{"formula": "orthorhombic HgPbSSe", "sg": "Pmm2, No. 25", "xc": "PET-OMat-S (machine-learned potential)", "lowest optical phonon at the zone centre (negative if imaginary) [cm⁻¹]": 23.40}